Ru(0001) bearing 6.0 terrace Cl per nm², etch step *RuCl3 + *Cl → RuCl4(g) (the Ru is an adatom, and takes Cl from the terrace), surface area of 1.01 nm² per cell | r2SCAN+rVV10 (remark: not checked against measurements; a structure isn't fully relaxed; the open-shell product is less sure) | E_rxn to the isolated products 4.52 eV | energy to desorb the gaseous product 5.00 eV
elementary step SiI2CH3* + * → SiICH3* + I* on tetragonal WSi2(112) with Si termination | rev-vdW-DF2 (remark: not checked against measurements) | reaction energy with each species adsorbed separately -0.48 eV
the gas-phase dissociative electron attachment e⁻ + SbH2(OEt) → SbH(OEt)⁻ + H | CCSD(T)//ωB97X-D3(BJ) (remark: not checked against measurements) | thermodynamic energy threshold E_thr at 0 K 1.48 eV
a-SiO2 with 4.1 OH/nm², etch step (*O)3Si(OH) + HF(g) + NH3(g) → (*O)2SiF(OH) + *OH + NH3(g) (HF breaking the Si-O back bond, with NH3 as the proton's relay), Si site, starting Si-O bonds (Å): 1.60, 1.63, 1.64, 1.64, cell 1.45 nm² | ωB97M-V//r2SCAN+rVV10 with a CCSD(T) cluster correction (remark: r2SCAN+rVV10 missed its lab check on barriers; a higher saddle may lie on the way; one patch of a glass that a learned potential made; one site of one small amorphous model; the saddle covers only a later part of the step; the saddle covers only part of the step; the surface is metastable, as it has a lower form) | reverse barrier from the adsorbed products 0.71 eV
Ge, hafnium on a lattice site, most stable geometry for each charge state | DD-r2SCAN | principal value of the isotropic elastic dipole tensor, P, for q = 0 (positive = expansive) 6.9 eV
an extra Li atom in amorphous Ta50Si20N30, relaxed from the largest voids, mean over sites | DFT-r2SCAN (remark: not checked against measurements; a learned potential made the glass) | solution energy referenced to bulk Li -0.04 eV
SiC (F-43m), Ti on Si's site at the coherent twin boundary on (111), a rotation twin, charge 0 | HSE06 on r2SCAN geometries (remark: not checked against measurements) | ΔE_seg (site adjacent to the fault plane, nearest position, negative = segregation favored) 0.005 eV | ΔE_seg (most favorable site near the fault, negative = segregation favored) -0.078 eV
clean (110)-oriented RuAl surface, surface Al atom (bonded to 6 Ru and Al, and to 2 F of the adsorbate; 0.2 Å above the adsorbate-free surface's top heavy atom) beside reacted WF6 (split into F4W (on Al and Ru) and 2 × F (on Al and Ru)), at a coverage of 1.00/nm² | r2SCAN on r2SCAN+rVV10 geometries (remark: other products may be lower) | ground-state partial charge on Al from Bader analysis 2.10 e | Bader charge of Al with the core hole (hole charge included) 1.17 e
gas-phase DEA reaction Ta(O)H + e⁻ → TaH⁻ + O | ωB97M-V//ωB97X-D3(BJ) (remark: not checked against measurements; a ground state's spin is unsure) | thermodynamic energy threshold E_thr at 0 K 7.10 eV
Rh_3/TiC(100) (clean surface), non-reacted adsorption configuration | r2SCAN+rVV10 (remark: this method missed its lab check; rests on an intact structure that is metastable against reacting with the surface) | energy of the heaped or upright form less the flat-lying form 1.79 eV
silicon (100)-(2×1) with a single hydrogen on each dimer atom, after adsorbing 1.7 HCl per square nanometre, removal of one surface atom as SiCl2(g), surface area of 1.18 nm² per cell | RPBE//r2SCAN+rVV10 (remark: not checked against measurements; a rebuilt layer, which a real surface needn't reach; an upper bound) | lowest removal energy found among the sites, with any ligands supplied by the surface 3.85 eV
dissociation of adsorbed CHC(O)O into adsorbed CHCO and O on Cu(111) | RPBE//rev-vdW-DF2 | ETS − EIS, with the adsorbed reactant as initial state 0.43 eV
amorphous oxide with a metal composition of In:Ga:Zn = 3:1:2, O atom (bonded to 2 In and 2 Zn at 1.95 to 2.21 Å), no defects, quench #6 | DFT-r2SCAN (remark: such values missed their lab check; a learned potential made the glass) | electric quadrupole coupling constant C_Q of the O-17 nucleus 1.52 MHz | electric-field-gradient (EFG) asymmetry η 0.45
sapphire (Al2O3), rhodium on the aluminum site, overall spin moment 1 μB when the defect charge is +1, 0 μB when it is 0 | DFT-r2SCAN | generalized coordinate change ΔQ, charge states +1/0 0.79 amu^½ Å | largest shift in atomic position between the relaxed +1 and 0 charge states 0.06 angstrom
amorphous InGaZnO4 quenched at 3 K/ps, O atom (bonded to 1 In, 1 Ga and 1 Zn; 3.07 Å from the defect) at an O vacancy holding one H (charge +1; as H on metal; the missing O was bonded to 3 In; nearest metals In at 2.1 Å, In at 2.1 Å, In at 2.2 Å, Zn at 2.9 Å and Ga at 3.4 Å) | LAK on r2SCAN geometries (remark: such values missed their lab check; a learned potential made the glass) | electric quadrupole coupling constant C_Q of the O-17 nucleus 4.40 MHz
reaction Ti(CH3)2Cp2(g) + 2/3 Si3H8(g) → TiSi2(s) + 12/5 CpH(g) + 52/15 H2(g) | ωB97M(2) with measured sublimation enthalpies and rev-vdW-DF2's formation energy of the solid (remark: the same calculation in ωB97M-V missed its lab check) | enthalpy of reaction at 298 K 0.54 eV
amorphous Si3N4 surface with 4.3 NH2 nm⁻² and 4.3 NH nm⁻², reaction [CHO2]* + HfCl4 → Cl* + [CHO2]HfCl3 at a full inhibitor layer of HCOOH (bound by HCOOH + NH2* → CHO2* + NH3; 4.3 per nm²), less one molecule per cell,, A = 1.16 nm² per cell | optB88-vdW//r2SCAN+rVV10 (remark: not checked against measurements; its edge-sharing tetrahedra may be unusually reactive; one patch of a glass that a learned potential made; the slab has a lower form) | ΔE, separated reactants → adsorbed products -0.82 eV | overall energy change of reaction from isolated reactants to isolated products 0.33 eV
dissociation of an isolated SnH2Cl2 molecule into SnH2Cl and Cl⁻ upon capture of a free electron | B2GP-PLYP-D3(BJ)//ωB97X-D3(BJ) (remark: not checked against measurements) | thermodynamic energy threshold E_thr at 0 K 0.35 eV
solid Ga(C5H7O3)3 (C5H7O3 has SMILES COC(=O)C=C(C)[O-]), molecular crystal, space group P-1, Z = 2 in the primitive cell, hypothetical structure based on the Al analogue | r2SCAN-D4//rev-vdW-DF2 (remark: the same calculation in rev-vdW-DF2 missed its lab check on differences between like compounds) | electronic sublimation energy (no vibrational corrections) 135.7 kJ mol⁻¹ | Δ_subH at 298 K (approximated by static Δ_subE − 2RT) 130.8 kJ mol⁻¹ | ΔE_disp (D4 part of the static sublimation energy) 79.0 kJ mol⁻¹
the aqueous equilibrium [NbO(OH)3(H2O)2] + C2H2O4 ⇌ [NbO(C2O4)(OH)(H2O)2] + 2 H2O, ligand, in any protonation state: oxalate | LC-ωPBE-D3(BJ)/SMD//B3LYP-D4 with no outer waters (remark: not checked against measurements, and ωB97M-V/SMD's mean absolute error on binding constants is 8.1 log units) | log10 equilibrium constant (25 °C) 9.5
CH3(ads) on HfN(100) with Hf/N termination | r2SCAN+rVV10//rev-vdW-DF2 (remark: the same calculation in rev-vdW-DF2 missed its lab check on binding energies; the program warned about an electronic state) | harmonic-oscillator adsorption free energy at 10 Pa, 200 °C -1.44 eV | harmonic-oscillator adsorption free energy at 10 Pa, 300 °C -1.22 eV | harmonic-oscillator adsorption free energy at 10 Pa, 400 °C -1.01 eV
hcp Co, silver on a lattice site | DFT-PBEsol (remark: the same calculation in RPBE missed its lab check) | lowest eigenvalue of the elastic dipole tensor (positive for lattice expansion) 9.7 eV | intermediate eigenvalue of the elastic dipole tensor (positive for lattice expansion) 9.8 eV | largest principal value of the elastic dipole tensor (positive for lattice expansion) 9.8 eV
clean TiN (100) facet, MoO2Cl2 adsorbed on a full inhibitor layer of trimethoxy(phenyl)silane (bound by SiPh(OMe)3 → SiC8H11O2* + CH3O*; 1.1 per nm²), A = 1.78 nm² per cell | transition-state theory on rev-vdW-DF2//r2SCAN+rVV10 (remark: not checked against measurements; its electronic state is in doubt; with estimated vibrations) | Arrhenius Ea for molecular desorption at 400 °C 4.38 eV | log10[k_des,mol (s⁻¹)] at 250 °C -23.1 | log10[k_des,mol (s⁻¹)] at 400 °C -13.7 | log10[k_des,mol (s⁻¹)] at 550 °C -7.7
Ti_W in free-standing monolayer 2H-WSe2 | DFT-HSE06 (remark: not checked against measurements) | formation energy for charge state q = 0, with μ_Ti from hexagonal close-packed Ti and μ_W from body-centered cubic W -0.68 eV